Simulation summary

V4ON3 (space group Pm-3m) was studied in DFT (PBEsol) (remark: doubtful: it includes the strain energy of another functional's geometry), where its mixing energy relative to VO and VN in the Fm-3m structure equals -11.87 meV atom⁻¹.